DFT results

Within hybrid DFT (HSE06), Mn3Se4 in P6_3/m, no. 176 (ferromagnetically ordered) is found to have a theoretical E_g of 0.0 eV. BaMnBi2O8 in C2/m, no. 12 was studied in DFT (r2SCAN), where its largest on-site spin moment equals 2.762 Bohr magnetons. Within DFT (r2SCAN), NiCuAl2 in Imm2 (+2% biaxial strain in the (001) plane) is found to have a maximum first-shell Al–neighbour separation r_max of 2.801 angstrom and an out-of-plane strain normal to (001) of -1.742 %. Within hybrid DFT (HSE06), NaCuBi2O2Se2 in P-4m2 is found to have a formation enthalpy of -0.8 eV/atom. Ti3VCo4 in P4/mmm, no. 123 was studied in DFT-PBEsol, where its net spin moment equals 0.5 μ_B/atom. AlCo3Ag in R3m, no. 160 was studied in MACE-MPA-0 (machine-learned potential), where its wavenumber of the lowest-lying optical phonon at the Brillouin zone centre (negative if imaginary) equals 62.72 1/cm. Within DFT-PBEsol, CrFe3N4 in Pc, no. 7 is found to have a D(E) averaged from about 0.4 eV below to about 0.4 eV above E_F of 0.786 states/eV per atom, a spin polarization P close to the Fermi level of -2.42 % and a largest on-site spin moment of 0.784 Bohr magnetons. Zr2VN3 in Immm, no. 71 (+1% strain along [100], no Poisson relaxation) was studied in DFT-PBEsol, where its D(E) averaged from about 0.2 eV below to about 0.2 eV above E_F equals 0.512 states/eV per atom, its spin polarization P close to the Fermi level equals 26.44 %, its largest on-site spin moment equals 1.155 Bohr magnetons, its strain-induced change in total energy equals 1.474 meV/atom and its uniaxial stress σ (positive in tension) equals 4.388 GPa.